Calculated properties

ωB97M-V//ωB97X-D3(BJ) run on gaseous HfCl(NH2), name: amidochlorohafnium finished: Hf 5d share of the extra electron's orbital in the relaxed anion = 93 %, share of the extra electron's orbital in the relaxed anion that lies outside the free atoms' occupied shells = 6 %, root-mean-square radius of the extra electron's orbital in the relaxed anion = 1.6 Å